Formula; Case; Functional; Remark; ΔG‡ component at 25 °C from the electronic energy in vacuum [kJ/mol]; Contribution of implicit solvation to the free energy of activation at 25 °C [kJ/mol]; Zero-point energy contribution to the Gibbs free energy of activation at 25 °C [kJ/mol]; Thermal enthalpy contribution to the Gibbs free energy of activation at 25 °C [kJ/mol]; Activation entropy term −TΔS‡ at 25 °C [kJ/mol]
aqueous cleavage of the Ge-H bond of GeH(GeH3)2-H (a cluster model of germanium) by water (helped by NH3); 3 additional explicit water molecules, 1 M etchant, direct pathway without adduct formation; ωB97M-V/SMD//B3LYP-D4; "this method missed its lab check; ωB97M-V's barriers for Ge and SiGe are far above those from measured etch rates"; 100.9; 6.5; -9.1; 2.3; 48.4
H2PO4⁻-induced splitting of the Si–N bond of the water-solvated silicon nitride cluster SiF3-N(SiH3)2; 3 additional explicit water molecules, 1 M etchant, associative mechanism; ωB97M-V/SMD//B3LYP-D4; "this method missed its lab check; another path, with a much lower barrier, may be taken instead; ωB97M-V's Si-N barriers are far below those from measured etch rates"; -82.6; 52.3; 7.1; -0.1; 57.5
cleavage of the Si–Ge bond by HCl in water for the Si(GeH3)(OH)2-GeH3 cluster model of SiGe; 3 additional explicit water molecules, 1 M preassociated etchant, direct pathway without adduct formation; ωB97M-V/SMD//B3LYP-D4; "this method missed its lab check; ωB97M-V's barriers for Ge and SiGe are far above those from measured etch rates"; -11.9; 49.8; 5.2; 1.5; 50.3
Ge(OH)2F-OSiH3 + H2O (aqueous Ge–O cleavage, SiGe oxide cluster model); 3 additional explicit water molecules, pure water, associative mechanism; ωB97M-V/SMD//B3LYP-D4; this method missed its lab check; 25.6; 2.8; -2.7; -2.2; 4.4
SiF3–OSi(OH)F2 + H2O (aqueous Si–O cleavage, SiO2 cluster model); 3 additional explicit water molecules, pure water, associative mechanism; ωB97M-V/SMD//B3LYP-D4; this method missed its lab check; 20.8; 14.8; -8.2; 0.0; -1.0
aqueous oxidation of the Si-Si bond of SiF2-Si on an edge of a ten-atom cage cut from silicon and capped with H, as on a (100) face (a cluster model of silicon) by peracetic acid; stepwise oxidative pathway, 1 M etchant, 3 added explicit waters; ωB97M-V/SMD//B3LYP-D4; this method missed its lab check; 41.9; -51.0; 1.3; 0.5; 57.7
H2O2-induced oxidation in water of the Ge–Si linkage in a GeH2(OH)–SiH3 cluster representing SiGe; stepwise oxidative pathway, 1 M etchant, 3 added explicit waters; ωB97M-V/SMD//B3LYP-D4; "this method missed its lab check; ωB97M-V's barriers for Ge and SiGe are far above those from measured etch rates"; -30.0; 73.9; 2.1; -1.1; 50.8
the aqueous cleavage of the Si-F bond of Si(SiH3)3-F (a cluster model of silicon after a halogen's etch) by OH⁻; no further explicit waters, etchant at 1 mol/L, associative path; ωB97M-V/SMD//B3LYP-D4; "this method missed its lab check; with so few waters the separated reactants lie too high, so the etchant seems too reactive"; 45.6; -17.6; 1.5; -2.0; 3.3
cleavage of the Mo–O bond by NH3 in water for the MoO2(OH)-OMoO2OH cluster model of MoO3; microsolvated by 3 extra waters, 1 mol/L etchant, metal binds the entering ligand first; ωB97M-V/SMD//B3LYP-D4; "this method missed its lab check; the metal has fewer neighbors than in many solids, so may react far more easily than its film; the metal may hold too few waters; ωB97M-V's barriers on metals are below measured ones; forms with a further bridge, which can be much lower, were left out"; -2.7; 83.5; -11.3; 1.6; -4.4
H2SO4-facilitated splitting of the Si–N linkage of Si(NH2)2F-NHSiH3 (a molecular model of silicon nitride) by water in aqueous media; 3 additional explicit water molecules, 1 M preassociated etchant, associative pathway; ωB97M-V/SMD//B3LYP-D4; "this method missed its lab check; probably overstates the barrier, as another protonated group would leave first; ωB97M-V's Si-N barriers are far below those from measured etch rates"; 222.9; -139.5; -5.3; -0.5; -1.2
the aqueous cleavage of the Si-N bond of Si(NHSiH3)2(OH)-NHSiH3 (a cluster model of silicon nitride) by acid hydrolysis with H3O⁺; 3 further explicit waters, etchant at 1 mol/L, associative path; ωB97M-V/SMD//B3LYP-D4; "this method missed its lab check; ωB97M-V's Si-N barriers are far below those from measured etch rates"; -69.2; 39.2; 18.8; -3.7; 62.3
the aqueous cleavage of the Si-N bond of Si(NH2)3-NHSi(NH2)3 (a cluster model of silicon nitride) by HF with H3O⁺; 3 further explicit waters, etchant at 1 mol/L, its parts already together, associative path; ωB97M-V/SMD//B3LYP-D4; "this method missed its lab check; probably overstates the barrier, as another protonated group would leave first; ωB97M-V's Si-N barriers are far below those from measured etch rates"; 48.6; 10.4; -6.3; 1.1; -2.6
Si–C bond cleavage in the SiC or SiCO cluster model Si(OH)F2-CH2SiH3 by HF2⁻ in aqueous solution; 3 additional explicit water molecules, 1 M etchant, associative mechanism; ωB97M-V/SMD//B3LYP-D4; "this method missed its lab check; B3LYP-D4 and ωB97M-V disagree, so the saddle may be misplaced"; 20.9; 23.4; 6.1; -0.8; 57.4
aqueous oxidation of the Si-Si bond of SiH-Si at a corner of a ten-atom cage cut from silicon and capped with H, as on a (111) face (a cluster model of silicon) by H2O2; concerted oxidation with 3 additional explicit waters, etchant concentration 1 mol L⁻¹; ωB97M-V/SMD//B3LYP-D4; this method missed its lab check; 43.1; 22.8; -0.6; -0.2; 55.9
Si cluster model Si(SiH3)(OH)2-H undergoing Si-H oxidation by aqueous HO2⁻; stepwise oxidative pathway, 1 M etchant, 3 added explicit waters; ωB97M-V/SMD//B3LYP-D4; this method missed its lab check; 66.9; -3.2; -5.7; -1.8; 7.7
cleavage of the Ge-H bond in GeH(GeH3)2-H (Ge cluster model) by aqueous OH⁻; 1 further explicit water, etchant at 1 mol/L, direct path with no adduct; ωB97M-V/SMD//B3LYP-D4; "this method missed its lab check; with so few waters the separated reactants lie too high, so the etchant seems too reactive; ωB97M-V's barriers for Ge and SiGe are far above those from measured etch rates"; -26.5; 93.6; -7.3; 1.9; 38.1
the aqueous cleavage of the Si-O bond of Si(OH)3-OHf(OH)3 (a cluster model of a silicate of Hf) by F⁻; 3 further explicit waters, etchant at 1 mol/L, associative path; ωB97M-V/SMD//B3LYP-D4; "this method missed its lab check; the metal has fewer neighbors than in many solids, so may react far more easily than its film; the metal may hold too few waters; forms with a further bridge, which can be much lower, were left out"; 74.6; -11.0; -2.0; -0.9; 2.5
the aqueous oxidation of the Si-Sn bond of Si(OH)3-SnH3 (a cluster model of SiGeSn) by HO2⁻; 3 further explicit waters, etchant at 1 mol/L, multistep oxidation; ωB97M-V/SMD//B3LYP-D4; this method missed its lab check; 22.7; 6.0; 2.3; -3.6; 9.6
H2SO4-mediated Si–N bond cleavage in the Si(OH)3-NHSiH3 cluster model of SiN_x in water; 3 additional explicit water molecules, 1 M preassociated etchant, associative pathway; ωB97M-V/SMD//B3LYP-D4; "this method missed its lab check; ωB97M-V's Si-N barriers are far below those from measured etch rates"; -108.3; 59.5; 17.4; -4.3; 64.7
aqueous-phase hydrolysis of the Si-C linkage by H3O⁺ in the Si(OSiH3)3-CH3 cluster representing a low-κ organosilicate dielectric; 3 additional explicit water molecules, 1 M etchant, direct pathway without adduct formation; ωB97M-V/SMD//B3LYP-D4; "this method missed its lab check; probably too high, as the hydronium must stay beside the bond"; 93.0; 48.8; 0.0; -1.2; 60.2
acid hydrolysis of the Si–N bond in the SiCN cluster model Si(CH3)(NH2)2-NHSiH3 by aqueous H3O⁺; 3 additional explicit water molecules, 1 M etchant, associative mechanism; ωB97M-V/SMD//B3LYP-D4; "this method missed its lab check; probably overstates the barrier, as another protonated group would leave first; ωB97M-V's Si-N barriers are far below those from measured etch rates"; 73.7; 2.4; -9.9; -5.9; 12.5
aqueous cleavage of the Si-O bond of Si(CH2NH2)(OH)2-OSiH3 (a cluster model of a low-k film or a silane's monolayer) by HF with H3O⁺; 3 additional explicit water molecules, 1 M preassociated etchant, associative pathway; ωB97M-V/SMD//B3LYP-D4; this method missed its lab check; 19.5; 0.0; 1.1; -0.8; 2.4
Si–Ge bond cleavage in SiH2F-GeH3 (a cluster model of SiGe) by OH⁻ in aqueous solution; 3 additional explicit water molecules, 1 M etchant, associative mechanism; ωB97M-V/SMD//B3LYP-D4; "this method missed its lab check; rough, as its top isn't a saddle; ωB97M-V's barriers for Ge and SiGe are far above those from measured etch rates"; -13.2; -5.9; 6.7; 2.6; 44.5
the aqueous oxidation of the Ge-H bond of GeH(GeH3)2-H (a cluster model of germanium) by peracetic acid; 3 further explicit waters, etchant at 1 mol/L, one-step oxidation; ωB97M-V/SMD//B3LYP-D4; "this method missed its lab check; B3LYP-D4 and ωB97M-V disagree, so the saddle may be misplaced; probably too high, as this functional overestimates saddles with a long O-O bond; ωB97M-V's barriers for Ge and SiGe are far above those from measured etch rates"; 92.9; -14.7; -4.1; 2.8; 47.9
W–O bond cleavage in WO2(OH)-OWO2OH (a cluster model of WO3) by OH⁻ in aqueous solution; explicit solvation by 3 extra waters, 1 molar etchant, hydrolytic mechanism; ωB97M-V/SMD//B3LYP-D4; "this method missed its lab check; the metal has fewer neighbors than in many solids, so may react far more easily than its film; the metal may hold too few waters; ωB97M-V's barriers on metals are below measured ones; forms with a further bridge, which can be much lower, were left out"; 4.0; 54.0; -8.3; -2.9; 3.9
cleavage of the Sn–O bond by HF in water for the Sn(OH)3-OSn(OH)3 cluster model of SnO2; 1 further explicit water, etchant at 1 mol/L, a path on which the metal first binds the new group; ωB97M-V/SMD//B3LYP-D4; "this method missed its lab check; the metal has fewer neighbors than in many solids, so may react far more easily than its film; the metal may hold too few waters; ωB97M-V's barriers on metals are below measured ones; forms with a further bridge, which can be much lower, were left out"; 64.9; -14.1; 1.5; -2.5; 4.4
Si(NH2)2(OH)-NHSiH3 + H2O reaction in aqueous solution (Si–N cleavage, silicon nitride cluster model); 3 additional explicit water molecules, pure water, associative mechanism; ωB97M-V/SMD//B3LYP-D4; "this method missed its lab check; ωB97M-V's Si-N barriers are far below those from measured etch rates"; 94.3; -87.3; 10.9; 0.8; 40.0
Si(OH)3-NHSiH3 + H2O reaction in aqueous solution (Si–N cleavage, silicon nitride cluster model); 3 additional explicit water molecules, pure water, associative mechanism; ωB97M-V/SMD//B3LYP-D4; "this method missed its lab check; ωB97M-V's Si-N barriers are far below those from measured etch rates"; 27.4; 8.3; 4.8; -4.6; 53.0
aqueous oxidation of the Si-Ge bond of Si(GeH3)(OH)2-GeH3 (a cluster model of SiGe) by peracetic acid with HF; microsolvated by 3 additional waters, 1 M etchant with its components preassociated, oxidation via a stepwise route; ωB97M-V/SMD//B3LYP-D4; "this method missed its lab check; ωB97M-V's barriers for Ge and SiGe are far above those from measured etch rates"; 17.2; -2.2; 7.4; -2.2; 61.3
aqueous-phase reaction in which H2O2 oxidizes the Si-H bond of a Si(GeH3)F2-H cluster used to model SiGe; stepwise oxidative pathway, 1 M etchant, 3 added explicit waters; ωB97M-V/SMD//B3LYP-D4; "this method missed its lab check; probably too high, as this functional overestimates saddles with a long O-O bond"; 28.4; 18.7; -3.8; -1.1; 53.6
the aqueous cleavage of the Si-H bond of SiH(SiH3)2-H (a cluster model of silicon) by HF with H3O⁺; 3 further explicit waters, etchant at 1 mol/L, its parts already together, direct path with no adduct; ωB97M-V/SMD//B3LYP-D4; this method missed its lab check; 74.7; -25.4; 1.2; 1.0; 50.1
reaction of water with Si(SiH3)3-Cl (a cluster model for silicon previously etched with a halogen) that breaks the Si-Cl bond in aqueous solution; 3 additional explicit water molecules, pure water, associative mechanism; ωB97M-V/SMD//B3LYP-D4; this method missed its lab check; 41.4; -62.1; 0.3; 0.0; 45.3